Computed values

CH3CH2CHCH2 adsorbed on Ir(211) | rev-vdW-DF2 | change in zero-point energy upon adsorption -0.03 eV | q$_{Bader}$(ads) -0.08 e | ΔΦ (after minus before adsorption) at one adsorbate per 1.09 nm² -0.64 eV | highest unscaled harmonic adsorbate frequency ω$_{max}$ 3016 cm^-1
CO adsorbed on tetragonal MoSi$_{2}$(110) with mixed Mo/Si termination | rev-vdW-DF2 | change in zero-point energy upon adsorption 0.07 eV | q$_{Bader}$(ads) -0.36 e | ΔΦ (after minus before adsorption) at one adsorbate per 1.25 nm² 0.29 eV | highest unscaled harmonic adsorbate frequency ω$_{max}$ 1932 cm^-1
CoCp(CO)2 adsorbed on Si-terminated CoSi2(111) | rev-vdW-DF2 | change in zero-point energy upon adsorption 0.01 eV | q$_{Bader}$(ads) -0.21 e | ΔΦ (after minus before adsorption) at one adsorbate per 1.49 nm² -0.77 eV | highest unscaled harmonic adsorbate frequency ω$_{max}$ 3161 cm^-1
Ni(CH2CHCH2)Cp adsorbed on Al/Ni-terminated NiAl(110) | rev-vdW-DF2 | change in zero-point energy upon adsorption 0.02 eV | q$_{Bader}$(ads) 0.03 e | ΔΦ (after minus before adsorption) at one adsorbate per 0.94 nm² -0.98 eV | highest unscaled harmonic adsorbate frequency ω$_{max}$ 3153 cm^-1
CH$_{4}$/Ni(111) | rev-vdW-DF2 | change in zero-point energy upon adsorption 0.02 eV | q$_{Bader}$(ads) -0.02 e | ΔΦ (after minus before adsorption) at one adsorbate per 0.85 nm² -0.10 eV | highest unscaled harmonic adsorbate frequency ω$_{max}$ 3049 cm^-1
I* on Si-terminated Mo$_{3}$Si(110) (* = surface-bound atom) | rev-vdW-DF2 | change in zero-point energy upon adsorption 0.01 eV | q$_{Bader}$(ads) -0.37 e | ΔΦ (after minus before adsorption) at one adsorbate per 1.35 nm² 0.13 eV | highest unscaled harmonic adsorbate frequency ω$_{max}$ 106 cm^-1
CH$_{3}$CH$_{2}$NHCH$_{3}$ on the mixed nickel/silicon-terminated NiSi (111) surface | rev-vdW-DF2 | change in zero-point energy upon adsorption 0.08 eV | q$_{Bader}$(ads) -0.03 e | ΔΦ (after minus before adsorption) at one adsorbate per 1.16 nm² -1.21 eV | highest unscaled harmonic adsorbate frequency ω$_{max}$ 3169 cm^-1
Al(CH3CH(CH2)CH3)2Cp adsorbed on Al-terminated Al3Ta(110) | rev-vdW-DF2 (remark: some starts fell apart, so it may be short-lived) | change in zero-point energy upon adsorption -0.02 eV | q$_{Bader}$(ads) -0.75 e | ΔΦ (after minus before adsorption) at one adsorbate per 1.86 nm² -0.22 eV | highest unscaled harmonic adsorbate frequency ω$_{max}$ 3138 cm^-1